First-principles data

Within HSE06//r²SCAN+rVV10, the reaction O(surface) + 2 HBr(g) → 2 Br(surface) + H2O(g) on rearranged form of bare monoclinic ZrO2(001), after replacing 5.6 O per nm² by 2 Br each (1.07 nm² cell) (remark: not checked against measurements; a rebuilt layer, which a real surface needn't reach) is found to have an average reaction energy from zero to this coverage of -0.97 eV and a mean reaction energy between 2.8 nm⁻² and this coverage of -0.39 eV.
Ti(CH3NCH2)(N(CH3)2)Cl2 adsorbed on Si/Ti-terminated Ti5Si3(0001) was studied in rev-vdW-DF2 (remark: the program warned about an electronic state; some starts fell apart, so it may be short-lived), where its max. C-N bond length (adsorbate) equals 1.49 angstrom and its max. Ti-Cl bond length (adsorbate) equals 2.60 angstrom.
a substrate-free HfO2 film 6 cation layers thick, cut parallel to the (100) plane of the non-polar Pbcn crystal (clean surfaces, biaxial strain ε = -3%, indices of the 4.9 × 5.7 × 5.2 Å bulk cell) was studied in one-shot HSE06 on r²SCAN+rVV10 orbitals and geometries (remark: not checked against measurements; it may have no barrier to the lower form; only metastable), where its surface formation energy (mean of both faces, relative to the equally strained crystal) equals 2.19 J/m^2 and its ΔE vs. unstrained bulk m-phase (P21/c) equals 752.0 meV per cation.
TaIr (space group Pmma) was studied in HSE06 (remark: not checked against measurements; the lattice has imaginary phonons at 295 K in one or more functionals), where its ρλ along the a axis at constant λ equals 12.6 ×10⁻¹⁶ Ω m², its resistivity–mean free path product for transport along b, constant-λ approximation equals 6.57 ×10⁻¹⁶ Ω m², its c-axis ρ₀λ figure of merit in the constant-mean-free-path approximation equals 10.2 ×10⁻¹⁶ Ω m² and its direction-averaged ρ₀λ product (constant mean free path approximation) equals 9.08 ×10⁻¹⁶ Ω m².
Within transition-state theory on HSE06-D3(BJ)//r²SCAN+rVV10 with a ωB97M-V cluster correction, the reaction O-SiH3* + HCOOH → O-SiH2(O2CH)* + H2 (co-reactant's ligand exchange; following O-H* + SiH3(NiPr2) → O-SiH3* + HNiPr2; the grafted Si is bonded to one O of the surface) on low-cristobalite SiO2(101) carrying 4.9 single (Q³) SiOH groups per 100 Å² (1.63 nm² supercell) (remark: r2SCAN+rVV10 missed its lab check on barriers) is found to have a log10 of the first-order rate constant in s⁻¹ for barrier crossing from the adsorbed state at 300 °C of -1.0 and a log10 of the first-order rate constant in s⁻¹ for barrier crossing from the adsorbed state at 400 °C of 0.8.
Within PBEsol ΔSCF on r²SCAN geometries, the Si–Si complex (Si(Al)–Si(Al)) in AlN (charge 0, atom: Si with 3 N at 1.79 to 1.80 Å and 2 Al at 2.40 to 2.41 Å, part of the defect) (remark: such values missed their lab check; the frozen core may make Si's shifts 10 to 20% too large) is found to have a Si 2p core-level binding energy shift relative to substitutional Si on the Al site in charge state +1 of -2.28 eV.
Within LDA + Landauer transport, Mo at the Σ5 (210)[001] symmetric tilt grain boundary in fcc Cu (substituting for Cu, 3.5 solute atoms per nm²) (remark: the same calculation in r2SCAN missed its lab check on pure metals' clean boundaries; what a magnetic solute adds depends strongly on the functional; the functionals differ on the solute's moment; may not be converged; its magnetic state is unsure) is found to have a segregation-induced change in GB specific resistance of 0.629 fΩ m², an AR of 0.766 fΩ m², an average electron reflection coefficient of 47.1 % and a Landauer conductance per unit area of 0.6146 ×10¹⁵ S/m².
Within harmonic transition-state theory on optB88-vdW//rev-vdW-DF2, the reaction Co(CO)3(NO)* → Co(CO)2(NO)* + CO* on Al/Co-terminated CoAl(110) precovered with 14.3 Al per nm² (0.91 nm² cell) (remark: the same calculation in rev-vdW-DF2 missed its lab check on clean surfaces' barriers; the surface itself rearranges; only an estimate, as no saddle converged; may be too fast, as any rise to the separated fragments isn't counted) is found to have a log₁₀ of the surface reaction probability per collision from the gas phase at 300 °C of 0.0.
Within BEEF-vdW on rev-vdW-DF2 geometries, an ordered monolayer of the carboxylic acid C9H18O2 (R-COOH → RCOO* + ½ H2, R = octyl) on bare β-Mo2N(001) (coverage 5.54 molecules nm⁻², 1 per surface cell) (remark: not checked against measurements; r2SCAN+rVV10's magnetism here may be an artefact) is found to have a work function of the unfunctionalized surface of 4.06 eV.
Within ωB97M-V/C-PCM//B3LYP-D4, OH⁻ attack on the Si-C bond of SiF3-CH=CH2 in water, a cluster model of pristine or plasma-treated low-k dielectric (extra explicit waters: 3, etchant: 1 M, mechanism: associative) (remark: this method missed its lab check) is found to have an effective activation Gibbs energy at 25 °C (maximum rise above the lowest preceding minimum, reactants included) of 124.2 kJ/mol and a log10 of the per-bond transition state theory rate in s⁻¹ at 25 °C in 1 M etchant of -9.0.
the third TS in the Si-O bond-breaking reaction between OH⁻(aq) and the SiO2 model cluster SiF3-OSi(OH)3 (6 further explicit waters, etchant at 1 mol/L, associative path; at this point: Si-O forms) was studied in ωB97M-V/SMD//B3LYP-D4, where its Wiberg bond order (WBO) of the silicon–oxygen bond to the leaving group equals 0.61, its IAO charge on the central Si atom equals 1.99 e, its IAO partial charge of the leaving oxygen atom equals -1.04 e and its Wiberg index of the developing Si···O bond equals 0.06.
Within HSE06 (partly with r²SCAN force constants) + T-matrix, the oxygen monovacancy (V_O) in ZnInGaO4 (space group R3m) (modeled as an ordered structure, defect of charge +2 at the oxygen site surrounded by 1 Ga and 3 Zn atoms) (remark: not checked against measurements; the defect's scattering is probably a little low; a charged defect's resonance can depend on the cell's size; the real, disordered material conducts heat much less well; a lower structure may have been missed; this charge state may not be the stable one) is found to have a lowest resonant phonon-scattering frequency, sharp or broad, from the scattering phase shifts of 2.4 THz.
Within r2SCAN, interstitial H near the interface of SiO2 on Si(111) (5.3 Å into the amorphous SiO2 from interface 2, bonded to 1 O at charge +1, bonded to 1 Si at charge -1, Fermi level at the VBM of Si, against H2 molecules) (remark: one site in one model; its depth differs with its charge; not checked against measurements) is found to have a ΔHf (q = +1) of 1.22 eV.
Within HSE06 (partly with r²SCAN force constants) + T-matrix and Boltzmann transport, an interstitial C atom in monoclinic Ga2O3 (charge state +4, free-carrier scattering neglected, defect concentration 1 × 10²⁰ cm⁻³) (remark: the same calculation in r2SCAN missed its lab check on dopants that give free carriers; the defect's scattering is probably a little low; the longest shear waves are probably too slow; rough, as a distortion around the defect is nearly unstable) is found to have a mean phonon scattering rate at 1 THz due solely to defect-induced IFC changes of 290 ns⁻¹.
Within LC-ωPBE-D3(BJ)/SMD//B3LYP-D4, Si–Si bond cleavage in the silicon cluster model SiF3-SiH3 by HF and H3O⁺ in aqueous solution (3 additional explicit water molecules, 1 M preassociated etchant, associative pathway) (remark: this method missed its lab check) is found to have a Gibbs energy change ΔG for forming the prereaction complex from the separated reactants at 25 °C of 32.0 kJ/mol, a G_rel of the Si–F bond-forming, H-transfer transition state TS1 (25 °C, zero at separated reactants) of 40.0 kJ/mol, a ΔGIM relative to the sum of the isolated reactants (adduct intermediate, T = 25 °C) of 42.0 kJ/mol, a free-energy change at 25 °C on going from the separated reactants to the second transition state (in which Si–Si breaks and H is transferred) of 157.6 kJ/mol and a Gibbs free energy change from the separated reactants to the product complex at 25 °C of -69.5 kJ/mol.
Cd on V's site in V2N (space group P-31m) was studied in r2SCAN, where its Bader charge on Cd equals 0.16 e, its μ(Cd) equals 0 μB, its relaxation volume equals 7.7 Å^3, its nearest Cd–N separation equals 2.21 angstrom and its nearest Cd–V separation equals 2.69 angstrom.